First-principles data

PET-MAD-S 1.6 (machine-learned potential) gives CGe$_{2}$Pb in No. 160 ((11-20)-plane biaxial strain: -0.8%) an atomic volume of 20.7 Å^3/atom.
MACE-MPA-0 (machine-learned potential) gives BGaSbTi$_{6}$ in No. 174 (uniaxial strain ε = -1% along [0001]) an atomic volume of 16.0 Å^3/atom.
DFT (LDA) predicts that AsORu$_{2}$ in No. 25 has an atomic volume of 12.5 Å^3/atom.
PET-OMat-S (machine-learned potential) gives hexagonal Cl$_{3}$La an atomic volume of 27.3 Å^3/atom.
PET-OMAD-S (machine-learned potential) predicts that ordered In$_{0.5}$Al$_{0.5}$N in No. 160 has an atomic volume of 12.9 Å^3/atom.
MACE-MPA-0 (machine-learned potential) gives B$_{2}$CoFe$_{3}$ in No. 42 (uniaxial strain ε = +0.8% along [010]) an atomic volume of 8.9 Å^3/atom.
DFT-PBEsol gives TaWGe2 in P4/mmm an atomic volume of 17.1 Å^3/atom.
PET-OMat-S (machine-learned potential) predicts that ordered Sn$_{0.75}$Ge$_{0.25}$Te$_{0.75}$Se$_{0.25}$ in No. 160 ((0001)-plane biaxial strain: -3%) has an atomic volume of 31.0 Å^3/atom.